## TlP5 (space group Pmc21), S substitutional on P (site 4 of 8), 1 out of 20
r²SCAN results
substitution energy: 0.36 eV

## CoHf2Ge2 (space group Cmmm), Ir substitutional on Co, 1 out of 6
r²SCAN results
substitution energy: -1.21 eV